Computed values

reaction Ti(N(CH3)2)3(Cp)* → Ti(N(CH3)2)2(Cp)* + N(CH3)2* on Si-terminated C54-TiSi2(111) precovered with 4.4 I per nm², supercell area of 1.82 nm² | harmonic transition-state theory on RPBE//rev-vdW-DF2 (remark: the layer rearranges into a higher form than its reference, and a lower one may exist; may be too fast, as any rise to the separated fragments isn't counted; the reactant is unbound in this method, so this means little) | log10 kf(200 °C) in s⁻¹: -9.4 | log10 kf(300 °C) in s⁻¹: -5.7 | log10 kf(400 °C) in s⁻¹: -3.2
reaction MoCp2* → Mo(Cp)* + (Cp)* on Mo/N-terminated β-Mo2N(001) | harmonic transition-state theory on optB88-vdW//rev-vdW-DF2 (remark: the same calculation in rev-vdW-DF2 missed its lab check on barriers; an adsorbate's ring lies on the surface, and has nearly left its metal) | log10 kf(200 °C) in s⁻¹: 9.0 | log10 kf(300 °C) in s⁻¹: 10.0 | log10 kf(400 °C) in s⁻¹: 10.6
Cl elimination from adsorbed SiHCl3 to adsorbed SiHCl2 on Si-terminated CoSi2(111) already carrying 9.0 Cl/nm², supercell area of 1.12 nm² | harmonic transition-state theory on RPBE//rev-vdW-DF2 (remark: the surface itself rearranges; the barrier may be too high, as the path starts above the reactants' lowest state; the saddle has no imaginary mode on a rigid slab; may include a further rebuilding of the surface; the saddle is mainly another motion than the bond's breaking; the reactant is unbound in this method, so this means little) | log10 kf(200 °C) in s⁻¹: -43.0 | log10 kf(300 °C) in s⁻¹: -33.4 | log10 kf(400 °C) in s⁻¹: -26.6
CH2CHCH(CH2)O* + O* → CH2CCH(CH2)O* + OH* on Ir(100) | harmonic transition-state theory on RPBE//rev-vdW-DF2 | log10 of the site-normalized forward rate constant in s⁻¹ at unit coverages, 200 °C: 1.3 | log10 of the site-normalized forward rate constant in s⁻¹ at unit coverages, 300 °C: 3.3 | log10 of the site-normalized forward rate constant in s⁻¹ at unit coverages, 400 °C: 4.8 | base-10 logarithm of the per-site reverse rate constant in s⁻¹ at 300 °C and unit coverages: 1.5
Si3H8* → SiH3SiH2SiH2* + H* on Co/Si-terminated CoSi(100) with 0.6 iPr-dad per nm², 1.56 nm² cell, iPr-dad: 1,4-diisopropyl-1,4-diazabutadiene | harmonic transition-state theory on rev-vdW-DF2 (remark: this method missed its lab check on clean surfaces' barriers; an adsorbate has partly split; an adsorbed state may be short-lived; it may split as it lands) | log10 kf(200 °C) in s⁻¹: 10.0 | log10 kf(300 °C) in s⁻¹: 10.6 | log10 kf(400 °C) in s⁻¹: 11.0
reaction Ru(cymene)(chd)* → Ru(cyclo[C(CH(CH2)(CH3))CHCHC(CH3)CHCH])(chd)* + H* on Ru(10-15) precovered with 5.9 O per nm², 1.69 nm² cell, chd: 1,3-cyclohexadiene, cymene: p-cymene | harmonic transition-state theory on optB88-vdW//rev-vdW-DF2 (remark: the same calculation in rev-vdW-DF2 missed its lab check on clean surfaces' barriers; the layer rearranges into a higher form than its reference, and a lower one may exist; an adsorbate's ring lies on the surface, and has nearly left its metal; an adsorbed state may be short-lived; it may split as it lands; the search may have missed a lower arrangement of the layer; may be too fast, as any rise to the separated fragments isn't counted) | log10 kf(200 °C) in s⁻¹: 6.4 | log10 kf(300 °C) in s⁻¹: 7.5 | log10 kf(400 °C) in s⁻¹: 8.2
Langmuir–Hinshelwood step Si2H6* + F* → SiH3SiH2* + HF* on F-precovered (14.8 F per nm²), Si-terminated Mo3Si(110), supercell area of 1.35 nm² | harmonic transition-state theory on r²SCAN+rVV10//rev-vdW-DF2 (remark: the same calculation in rev-vdW-DF2 missed its lab check on clean surfaces' barriers; the surface itself rearranges; the layer rearranges into a lower form than its reference; it may split as it lands; the layer has a lower arrangement that the search missed; the barrier may be too high, as the path starts above the reactants' lowest state; the layer rearranges into a higher form than its reference, and a lower one may exist; may include a further rebuilding of the surface) | log10 of the site-normalized forward rate constant in s⁻¹ at unit coverages, 200 °C: -10.9 | log10 of the site-normalized forward rate constant in s⁻¹ at unit coverages, 300 °C: -7.1 | log10 of the site-normalized forward rate constant in s⁻¹ at unit coverages, 400 °C: -4.4
CH3CH* + O* → CH3C* + OH* on Pt(111) | harmonic transition-state theory on optB88-vdW//rev-vdW-DF2 (remark: the same calculation in rev-vdW-DF2 missed its lab check on barriers; the path may rise further; only an estimate, as no saddle converged) | log10 of the site-normalized forward rate constant in s⁻¹ at unit coverages, 200 °C: 1.1 | log10 of the site-normalized forward rate constant in s⁻¹ at unit coverages, 300 °C: 3.1 | log10 of the site-normalized forward rate constant in s⁻¹ at unit coverages, 400 °C: 4.5 | base-10 logarithm of the per-site reverse rate constant in s⁻¹ at 300 °C and unit coverages: -3.7
reaction Cu(CH3C(O)CHC(CH2)O)(P(CH3)3)* → Cu(P(CH3)3)* + CH3C(O)CHC(CH2)O* on Al/Cu-terminated θ-CuAl2(101) | harmonic transition-state theory on RPBE//rev-vdW-DF2 (remark: the saddle has no imaginary mode on a rigid slab; DFT didn't follow the whole path; an earlier saddle may be higher) | log10 kf(200 °C) in s⁻¹: 13.0 | log10 kf(300 °C) in s⁻¹: 13.1 | log10 kf(400 °C) in s⁻¹: 13.1 | base-10 logarithm of the per-site reverse rate constant in s⁻¹ at 300 °C and unit coverages: 5.6
SiH4* scission to SiH3* + H* over Ni-terminated δ-phase Ni2Si (100) (lattice axes b < a < c) carrying 2.9 preadsorbed PF3 per nm², supercell area of 1.05 nm² | harmonic transition-state theory on RPBE//rev-vdW-DF2 | log10 kf(200 °C) in s⁻¹: 13.0 | log10 kf(300 °C) in s⁻¹: 13.1 | log10 kf(400 °C) in s⁻¹: 13.1 | log10 of the reactive uptake coefficient at 300 °C, excluding site blocking by the layer: 0.0
the reaction CH2CCHCCH2* → CH2CCHCCH* + H* on Al/Cu-terminated η2-CuAl(001) (axes b < c < a) | harmonic transition-state theory on rev-vdW-DF2 (remark: this method missed its lab check on barriers) | log10 kf(200 °C) in s⁻¹: -0.4 | log10 kf(300 °C) in s⁻¹: 2.0 | log10 kf(400 °C) in s⁻¹: 3.7 | base-10 logarithm of the per-site reverse rate constant in s⁻¹ at 300 °C and unit coverages: 5.7
loss of one H atom from adsorbed CH3CH2OH to the Mo(110) surface, leaving CH3CH2O* and H*, at a C6H6 precoverage of 1.7 per nm², supercell area of 1.75 nm² | harmonic transition-state theory on rev-vdW-DF2 (remark: this method missed its lab check on clean surfaces' barriers) | log10 kf(200 °C) in s⁻¹: 13.0 | log10 kf(300 °C) in s⁻¹: 13.1 | log10 kf(400 °C) in s⁻¹: 13.1 | base-10 logarithm of the per-site reverse rate constant in s⁻¹ at 300 °C and unit coverages: -2.3
reaction Rh(Me-amd)(CO)2* → Rh(CO)2* + Me-amd* on Rh(111) precovered with 15.9 Zn per nm², 1.57 nm² cell, Me-amd: N,N'-dimethylacetamidinate | harmonic transition-state theory on r²SCAN+rVV10//rev-vdW-DF2 (remark: the same calculation in rev-vdW-DF2 missed its lab check on clean surfaces' barriers; the saddle is mainly another motion than the bond's breaking; the slab's lower magnetic state isn't used; may be too fast, as any rise to the separated fragments isn't counted) | log10 kf(200 °C) in s⁻¹: 10.9 | log10 kf(300 °C) in s⁻¹: 11.2 | log10 kf(400 °C) in s⁻¹: 11.4 | log₁₀ of the surface reaction probability per collision from the gas phase at 300 °C: 0.0
surface reaction AlI3(ads) → AlI2(ads) + I(ads) on Al/Rh-terminated RhAl(110) initially covered with CH2CHCH2 at 3.0 per nm², supercell area of 1.01 nm² | harmonic transition-state theory on rev-vdW-DF2 (remark: this method missed its lab check on clean surfaces' barriers; no saddle, and the path may rise further; may be too fast, as any rise to the separated fragments isn't counted) | log10 kf(200 °C) in s⁻¹: 3.6 | log10 kf(300 °C) in s⁻¹: 5.1 | log10 kf(400 °C) in s⁻¹: 6.2 | log10 of the reactive uptake coefficient at 300 °C, excluding site blocking by the layer: 0.0
splitting of Al(C2H5)F* into AlF* and C2H5* on the Ni2Al3(10-11) surface with aluminum as the outermost layer | harmonic transition-state theory on r²SCAN+rVV10//rev-vdW-DF2 (remark: the same calculation in rev-vdW-DF2 missed its lab check on barriers; the barrier may be too low, as DFT didn't follow the whole path) | log10 kf(200 °C) in s⁻¹: 7.9 | log10 kf(300 °C) in s⁻¹: 8.7 | log10 kf(400 °C) in s⁻¹: 9.2 | base-10 logarithm of the per-site reverse rate constant in s⁻¹ at 300 °C and unit coverages: 6.1
reaction Sc(acac)2* → Sc(CH3C(O)CHC(CH2)O)(acac)* + H* on Sc/Si-terminated ScSi(010) (axes c < a < b), acac: acetylacetonate | harmonic transition-state theory on rev-vdW-DF2 (remark: this method missed its lab check on barriers) | log10 kf(200 °C) in s⁻¹: 5.7 | log10 kf(300 °C) in s⁻¹: 7.0 | log10 kf(400 °C) in s⁻¹: 7.9 | base-10 logarithm of the per-site reverse rate constant in s⁻¹ at 300 °C and unit coverages: 2.6
surface reaction AlH(CH3)2(ads) → Al(CH3)2(ads) + H(ads) on Al/Sc-terminated Al3Sc(111) initially covered with N(CH3)2 at 4.3 per nm², supercell area of 1.16 nm² | harmonic transition-state theory on RPBE//rev-vdW-DF2 | log10 kf(200 °C) in s⁻¹: 8.8 | log10 kf(300 °C) in s⁻¹: 9.5 | log10 kf(400 °C) in s⁻¹: 9.9 | base-10 logarithm of the per-site reverse rate constant in s⁻¹ at 300 °C and unit coverages: 10.4
the reaction SiBr2I* → SiBrI* + Br* on Si-terminated ZrSi2(021) (axes c < a < b) | harmonic transition-state theory on optB88-vdW//rev-vdW-DF2 (remark: the same calculation in rev-vdW-DF2 missed its lab check on barriers; the saddle is mainly another motion than the bond's breaking) | log10 kf(200 °C) in s⁻¹: 8.9 | log10 kf(300 °C) in s⁻¹: 9.4 | log10 kf(400 °C) in s⁻¹: 9.8 | base-10 logarithm of the per-site reverse rate constant in s⁻¹ at 300 °C and unit coverages: 2.7
reaction Ni(CH2CHCH2)(Cp)* → Ni(CH2CHCH)(Cp)* + H* on Al/Ni-terminated NiAl(110) precovered with 5.3 CH3 per nm², supercell area of 0.94 nm² | harmonic transition-state theory on r²SCAN+rVV10//rev-vdW-DF2 (remark: the same calculation in rev-vdW-DF2 missed its lab check on clean surfaces' barriers; may be too fast, as any rise to the separated fragments isn't counted) | log10 kf(200 °C) in s⁻¹: 2.1 | log10 kf(300 °C) in s⁻¹: 3.9 | log10 kf(400 °C) in s⁻¹: 5.2 | log10 of the reactive uptake coefficient at 300 °C, excluding site blocking by the layer: -7.1
SiF2I2* → SiFI2* + F* on the Si-terminated Mo5Si3(110) surface | harmonic transition-state theory on RPBE//rev-vdW-DF2 (remark: the path may rise further; only an estimate, as no saddle converged; the reactant is unbound in this method, so this means little) | log10 kf(200 °C) in s⁻¹: 12.5 | log10 kf(300 °C) in s⁻¹: 12.5 | log10 kf(400 °C) in s⁻¹: 12.5
reaction Ti(CH3)Cl3* → Ti(CH2)Cl3* + H* on Al-terminated γ-TiAl(110) precovered with 3.7 CH3CH(CH2)CH3 per nm², supercell area of 1.37 nm² | harmonic transition-state theory on RPBE//rev-vdW-DF2 (remark: the layer rearranges into a higher form than its reference, and a lower one may exist; the barrier may be too high, as the path starts above the reactants' lowest state; the surface itself rearranges; may include a further rebuilding of the surface; may be too fast, as any rise to the separated fragments isn't counted; the reactant is unbound in this method, so this means little) | log10 kf(200 °C) in s⁻¹: 9.7 | log10 kf(300 °C) in s⁻¹: 10.3 | log10 kf(400 °C) in s⁻¹: 10.8
the reaction H2* → 2 H* on Si-terminated tetragonal WSi2(112) precovered with 9.6 N per nm², 1.24 nm² cell | harmonic transition-state theory on r²SCAN+rVV10//rev-vdW-DF2 (remark: the same calculation in rev-vdW-DF2 missed its lab check on clean surfaces' barriers; the surface itself rearranges; the layer rearranges into a lower form than its reference; the layer has a lower arrangement that the search missed; counts from the reactant's rearranged layer; the top may be too high, as its layer is in a higher form than the reactant's; may include a further rebuilding of the surface) | log10 kf(200 °C) in s⁻¹: -1.2 | log10 kf(300 °C) in s⁻¹: 0.9 | log10 kf(400 °C) in s⁻¹: 2.3
reaction Mo(C6H6)2* → Mo(cyclo[CCHCHCHCHCH])(C6H6)* + H* on Si-terminated tetragonal MoSi2(112) precovered with 4.8 H per nm², supercell area of 1.65 nm² | harmonic transition-state theory on r²SCAN+rVV10//rev-vdW-DF2 (remark: the same calculation in rev-vdW-DF2 missed its lab check on clean surfaces' barriers; the surface itself rearranges; may be too fast, as any rise to the separated fragments isn't counted) | log10 kf(200 °C) in s⁻¹: -0.5 | log10 kf(300 °C) in s⁻¹: 1.7 | log10 kf(400 °C) in s⁻¹: 3.3
reaction Ni(iPr-dad)2* → Ni(CH3CH(CH3)NCHCHNC(CH3)CH3)(iPr-dad)* + H* on Ni(111), iPr-dad: 1,4-diisopropyl-1,4-diazabutadiene | harmonic transition-state theory on r²SCAN+rVV10//rev-vdW-DF2 (remark: the same calculation in rev-vdW-DF2 missed its lab check on barriers; its magnetic state may differ from rev-vdW-DF2's; the barrier may be far too high, as the path may not begin at the reactant's lowest pose) | log10 kf(200 °C) in s⁻¹: 9.7 | log10 kf(300 °C) in s⁻¹: 10.5 | log10 kf(400 °C) in s⁻¹: 11.0 | log₁₀ of the surface reaction probability per collision from the gas phase at 300 °C: 0.0
the reaction Hf(HF)NF* → HfNF* + HF* on Hf/N-terminated HfN(100) | harmonic transition-state theory on rev-vdW-DF2 (remark: this method missed its lab check on barriers; freeing the products takes more than this barrier; a reactant or product has no intact minimum) | log10 kf(200 °C) in s⁻¹: 8.9 | log10 kf(300 °C) in s⁻¹: 9.6 | log10 kf(400 °C) in s⁻¹: 10.1
Si3H8* dissociation to SiH3SiH2SiH2* + H* over Si-terminated HfSi(210) (lattice constants b < c < a) | harmonic transition-state theory on r²SCAN+rVV10//rev-vdW-DF2 (remark: the same calculation in rev-vdW-DF2 missed its lab check on barriers; an adsorbate has partly split) | log10 kf(200 °C) in s⁻¹: 10.7 | log10 kf(300 °C) in s⁻¹: 11.1 | log10 kf(400 °C) in s⁻¹: 11.5 | base-10 logarithm of the per-site reverse rate constant in s⁻¹ at 300 °C and unit coverages: 8.9
reaction dmbd* → CH3C(CH)C(CH2)CH3* + H* on Al/Ru-terminated RuAl(110), dmbd: 2,3-dimethylbutadiene | harmonic transition-state theory on rev-vdW-DF2 (remark: this method missed its lab check on barriers) | log10 kf(200 °C) in s⁻¹: 9.9 | log10 kf(300 °C) in s⁻¹: 10.5 | log10 kf(400 °C) in s⁻¹: 10.9 | base-10 logarithm of the per-site reverse rate constant in s⁻¹ at 300 °C and unit coverages: 8.5 | log₁₀ of the surface reaction probability per collision from the gas phase at 300 °C: 0.0
the reaction ZrCl4* → ZrCl3* + Cl* on Al-terminated D023-ZrAl3(110) | harmonic transition-state theory on optB88-vdW//rev-vdW-DF2 (remark: the same calculation in rev-vdW-DF2 missed its lab check on barriers) | log10 kf(200 °C) in s⁻¹: 3.4 | log10 kf(300 °C) in s⁻¹: 5.1 | log10 kf(400 °C) in s⁻¹: 6.4 | base-10 logarithm of the per-site reverse rate constant in s⁻¹ at 300 °C and unit coverages: 8.7 | log₁₀ of the surface reaction probability per collision from the gas phase at 300 °C: 0.0
Ir(CO)(ads) → Ir(ads) + CO(ads) on IrAl(110), mixed Al/Ir termination, Al(CH3) precoverage 6.8 nm⁻², supercell area of 1.02 nm² | harmonic transition-state theory on optB88-vdW//rev-vdW-DF2 (remark: the same calculation in rev-vdW-DF2 missed its lab check on clean surfaces' barriers; the barrier may be too high, as the path starts above the reactants' lowest state) | log10 kf(200 °C) in s⁻¹: -19.0 | log10 kf(300 °C) in s⁻¹: -13.5 | log10 kf(400 °C) in s⁻¹: -9.7
elementary step Ta(CH3)3Cl2* → Ta(CH2)(CH3)2Cl2* + H* on the Si termination of TaSi2(10-12) at 7.9 nm⁻² Cl precoverage, supercell area of 1.53 nm² | harmonic transition-state theory on RPBE//rev-vdW-DF2 (remark: the surface itself rearranges; the layer rearranges into a lower form than its reference; counts from the reactant's rearranged layer; the top may be too high, as its layer is in a higher form than the reactant's; may include a further rebuilding of the surface; may be too fast, as any rise to the separated fragments isn't counted; the reactant is unbound in this method, so this means little) | log10 kf(200 °C) in s⁻¹: -20.7 | log10 kf(300 °C) in s⁻¹: -15.1 | log10 kf(400 °C) in s⁻¹: -11.1
the reaction W(CH3)6* + O* → W(CH2)(CH3)5* + OH* on W(110) | harmonic transition-state theory on rev-vdW-DF2 (remark: this method missed its lab check on barriers) | log10 of the site-normalized forward rate constant in s⁻¹ at unit coverages, 200 °C: 1.0 | log10 of the site-normalized forward rate constant in s⁻¹ at unit coverages, 300 °C: 2.9 | log10 of the site-normalized forward rate constant in s⁻¹ at unit coverages, 400 °C: 4.2 | base-10 logarithm of the per-site reverse rate constant in s⁻¹ at 300 °C and unit coverages: -12.2
reaction Ru(acac)2(CO)2* → Ru(acac)(CO)2* + acac* on Ru/Si-terminated CsCl-type RuSi(110), acac: acetylacetonate | harmonic transition-state theory on r²SCAN+rVV10//rev-vdW-DF2 (remark: the same calculation in rev-vdW-DF2 missed its lab check on barriers; DFT didn't follow the whole path) | log10 kf(300 °C) in s⁻¹: 8.1 | log10 kf(400 °C) in s⁻¹: 9.0